a trigonal BiF3(0001) slab (10.7 Å thin film) was studied in HISS, where its calculated smallest direct gap equals 6.927 eV.

Within GGA-PBEsol, the (110) surface of Ir4CoAl5 (space group P4/mmm) (6.3 Å film) is found to have a work function of 5.07 eV.

Within PET-OMat-S (machine-learned potential), Mg6SSe5 (space group C2/m, No. 12) is found to have a volume of 20.4 Å³/atom.

Within r2SCAN+rVV10, NbW3Co3NiGe4 (space group Pm, No. 6) is found to have a volume of 13.3 Å³/atom.

Within HSE, an InSbTe2(10-10) slab (space group R-3m, No. 166) (5.1 Å thin film) is found to have a calculated band gap of 0.00 eV.

Within v2-sregTM, MnRuP4 (space group P2/m, No. 10) is found to have a density of states within about 0.4 eV of the Fermi level of 0.288 states/eV per atom, a spin polarisation near the Fermi level of -83.39 % and a largest spin moment on one atom of 1.097 μB.

Al2Ga4AsP5 (space group P1, No. 1) was studied in r²SCAN, where its onset of strong absorption (10 per μm) equals 3.063 eV, its reflectance at 589 nm equals 29.11 %, its refractive index at 589 nm equals 3.343, its extinction coefficient at 589 nm equals 0.001, its refractive index at 193 nm equals 1.558 and its extinction coefficient at 193 nm equals 2.955.

Within HSE, an In_{Ga}^{0} center in famatinite-type In0.75Ga0.25As (space group I-42m, No. 121) (32-site supercell, all Δμ = 0 relative to the elemental phases) (remark: doubtful: it includes the strain energy of another functional's geometry) is found to have a formation energy of 0.22 eV.

The (010) surface of Sr3Cd2P4 (space group C2/m) (4.3 Å film) was studied in r²SCAN, where its ionization potential equals 3.12 eV.

Within r2SCAN+D3(BJ), a Bi_{Se} center in IrPS3Se (space group P-1, No. 2) (substitution level 1/6) is found to have a lattice constant a of 5.798 Å, a lattice constant b of 6.900 Å, a lattice constant c of 6.905 Å, a mean distance from the doped site to its 3 nearest neighbours of 2.671 Å and a change in volume per atom of 1.012 %.

A 2D sheet of TiS2I2 was studied in HSE, where its lattice constant a equals 7.154 Å, its lattice constant b equals 11.87 Å and its height between the outermost atoms equals 3.812 Å.

Within r²SCAN, a Cd3Zn2SSe4(11-20) slab (space group R3m, No. 160) (4.1 Å thin film) is found to have an ionization potential of 6.07 eV.